First-principles data

SevenNet-0 (machine-learned potential) run on MgY2GeO6 (space group R-3) finished: lowest optical phonon frequency at Γ (imaginary shown as negative) = 99.56 1/cm
PET-OMAD-S (machine-learned potential) run on Mo2W5C7 (space group P-6m2) finished: c44 = 251.1 GPa, Hill-averaged Poisson ratio = 0.222